Simulation summary

According to r2SCAN meta-GGA, the (010) face of Hf2ZrTiN4 (C2/m, no. 12) (4.7 Å thick film) has a N(E) within ~0.2 eV of E_F of 0.455 states/eV per atom.